Simulation summary

At the DFT (r2SCAN) level, Pb8Cr7SiO32 [#1] shows a formation energy per atom of -1.75 eV atom⁻¹.
At the DFT (r2SCAN) level, the (101) surface of Ba2Cu5Si2 [C2/m] shows a surface energy of 0.84 J/m^2.
According to DFT (r2SCAN), YS2 [P21/c] has a formation energy per atom of -1.99 eV atom⁻¹.
According to DFT (r2SCAN), Mo5N9 [P-6m2] has a formation energy per atom of -0.41 eV atom⁻¹.
At the DFT (r2SCAN) level, PbGd8O13 [P21/m] shows a maximum local magnetic moment of 6.84 μB, a magnetisation μ0M of 0.00 T and an energetic preference for ferromagnetism over the lowest-lying alternative ordering of -4.2 meV per magnetic atom.
According to r²SCANh, Ca2Os3O8 [#8] has a calculated Eg (direct) of 1.32 eV and a density of 8.03 g/cm3.
At the DFT (r2SCAN) level, NaIn2O4 [#227] shows a net magnetization of 0.14 Bohr magnetons per atom.
At the the study of doping limits (r²SCAN+rVV10, against HSE06's band edges) level, monoclinic arsenic triselenide [#14] shows an EF − EV at the p-type doping limit of -0.08 eV, an n-type doping limit below the CBM of 0.23 eV and a min(n-type doping limit below CBM, p-type doping limit above VBM) of -0.08 eV.